Task: estimate the r2SCAN+SOC result for C15 uranium dialuminide (+2.4% axial strain along [001] at fixed cross-section).
Answer: magnetization M 0.92 μB per atom

Task: estimate the vdW-DF2 result for PdNi5 in C2/m.
Answer: magnetization M 0.55 μB per atom

Task: estimate the HSE06+D3(BJ) result for the hafnium zirconium molybdenum sulfide HfZrMoS<sub>6</sub> in P-31c, No. 163 (remark: doubtful: the cells may be in different spin or electronic states, so their differences needn't come from the stated change).
Answer: magnetization M 0.22 μB per atom

Q: What does optB88-vdW give for the Mo-Co compound Mo<sub>8</sub>Co in I4/mmm, No. 139?
A: The magnetization M is 0.25 μB per atom.

Task: estimate the PBEsol result for FeCo5Au2N2 in I4/mmm.
Answer: magnetization M 0.93 μB per atom

Task: estimate the LDA result for the cesium lithium manganese hydride Cs<sub>2</sub>LiMnH<sub>6</sub> in P-3m1, No. 164.
Answer: magnetization M 0.20 μB per atom

Task: estimate the PBEsol+SOC result for the sodium silver manganese hydride NaAgMnH<sub>6</sub> in F-43m, No. 216.
Answer: magnetization M 0.33 μB per atom

Task: estimate the vdW-DF-cx+SOC result for the Fe-Pd-Pt compound Fe<sub>4</sub>Pd<sub>4</sub>Pt<sub>5</sub> in I4/m, No. 87.
Answer: magnetization M 1.14 μB per atom

Q: What does PBEsol+SOC give for CsCl-type cobalt monosilicide (+1% uniaxial strain parallel to [111])?
A: The magnetization M is 0.24 μB per atom.

Task: estimate the HSE06 result for V<sub>2</sub>SSe<sub>3</sub> in Pmn2<sub>1</sub>, No. 31.
Answer: magnetization M 0.38 μB per atom

Q: What does HSE06 give for the Ru-Ni-Pt-Pd compound RuNi<sub>2</sub>Pt<sub>2</sub>Pd in I-4m2, No. 119 (remark: doubtful: the cells may be in different spin or electronic states, so their differences needn't come from the stated change)?
A: The magnetization M is 0.59 μB per atom.

Q: What does HSE06 give for uranium monoantimonide in P6<sub>3</sub>/mmc, No. 194 (wurtzite starting geometry)?
A: The magnetization M is 1.50 μB per atom.

Q: What does r²SCAN give for the Sc-Hf-Fe compound ScHf<sub>2</sub>Fe<sub>9</sub> in R-3m, No. 166?
A: The magnetization M is 1.52 μB per atom.

Task: estimate the r²SCAN result for the barium strontium iron oxide Ba<sub>2</sub>SrFeO<sub>6</sub> in I4/m, No. 87.
Answer: magnetization M 0.40 μB per atom

Task: estimate the HSE06 result for CdMnOS in Pmmn, No. 59 (up-up-down-down magnetic structure).
Answer: magnetization M 0.00 μB per atom

Q: What does LDA give for the Mn-Ir-Al compound MnIr<sub>3</sub>Al<sub>2</sub> in P-3m1, No. 164?
A: The magnetization M is 0.67 μB per atom.